Simulation summary

Task: estimate the HSE06 result for a strontium-for-hafnium substitution (SrHf) in ferroelectric orthorhombic HfO₂ (charge -1, spin 1/2, about C1 symmetry, nucleus: Sr with 8 O at 2.32 to 3.04 Å, part of the defect, 2.33 Å from the atom with the most spin) (remark: this charge is never the stable one; the electron may be partly the host's own; the isotropic part lacks core polarization).
Answer: smallest-magnitude principal value of the ⁸⁷Sr hyperfine tensor -12.0 MHz, intermediate-magnitude principal value of the ⁸⁷Sr hyperfine tensor -12.0 MHz and ⁸⁷Sr hyperfine principal component A_zz (largest in magnitude) -33.2 MHz